{"compound": "bixbyite La₂O₃", "system": "Nb-on-La substitution, on the 24d site with 6 O neighbours at a mean 2.45 Å", "method": "r²SCAN", "Nb–O nearest-neighbour bond length for charge -1 [angstrom]": 1.98, "displacement of Nb from the lattice site in charge state -1 [angstrom]": 0.78, "Nb–O nearest-neighbour bond length for charge -2 [angstrom]": 1.97, "displacement of Nb from the lattice site in charge state -2 [angstrom]": 0.77}